Computed values

When [Co(C2H3O2)2(H2O)4]⁺ dissolved in water (octahedral, singlet, ligand bound by 2 carboxyl O; ligand, in any protonation state: acetate) is calculated with ωB97M-V/SMD//B3LYP-D4 with no outer waters, the IAO-derived charge on the cobalt atom is 1.48 e, the mean intrinsic atomic orbital charge per acetate ligand is -0.54 e, the mean q_IAO per H₂O ligand is 0.15 e and the q_IAO(most positive H) is 0.449 e.